Task: estimate the DD-r²SCAN result for substitutional Zn on the Ga site adjacent to substitutional B on the Ga site (Zn_Ga–B_Ga) in GaN (minimum-energy configuration at every charge state) (remark: not checked against measurements).
Answer: P_min (q = 0), lowest principal value of the elastic dipole tensor Pij (P > 0 for expansion) -11.7 eV, intermediate principal elastic dipole component, charge 0 (sign convention: positive = expansive) -7.3 eV and largest principal value of the elastic dipole tensor in charge state 0 (positive for lattice expansion) 0.8 eV

Q: What does HSE06 give for substitutional Ta on the Hf site adjacent to substitutional Ca on the Hf site (Ta_Hf–Ca_Hf) in m-HfO₂ (minimum-energy configuration at every charge state) (remark: not checked against measurements)?
A: The lowest principal value of the force dipole tensor at defect charge q = -1, Fermi level at the top of the valence band (positive when it dilates the crystal) is 1.8 eV, the middle eigenvalue of the elastic dipole tensor, charge state -1, EF at the valence band maximum (positive for lattice expansion) is 4.3 eV and the P1 in the -1 charge state for EF = Ev (elastic dipole principal values ordered P1 ≥ P2 ≥ P3, positive for dilatation of the crystal) is 9.4 eV.

Q: What does HSE06 give for N on O's site next to Y on Al's site in alpha-Al2O3 [R-3c] (in its lowest form at each charge) (remark: the supercell may bias an open shell's anisotropy; not checked against measurements)?
A: The P_min (q = 0), lowest principal value of the elastic dipole tensor Pij (P > 0 for expansion) is 17.9 eV, the intermediate principal elastic dipole component, charge 0 (sign convention: positive = expansive) is 28.3 eV and the largest principal value of the elastic dipole tensor in charge state 0 (positive for lattice expansion) is 28.8 eV.

Task: estimate the DD-r²SCAN result for Ga on Si's site next to N on C's site in 4H-SiC [P63mc] (in its lowest form at each charge) (remark: not checked against measurements).
Answer: P_min (q = 0), lowest principal value of the elastic dipole tensor Pij (P > 0 for expansion) 1.9 eV, intermediate principal elastic dipole component, charge 0 (sign convention: positive = expansive) 1.9 eV and largest principal value of the elastic dipole tensor in charge state 0 (positive for lattice expansion) 2.2 eV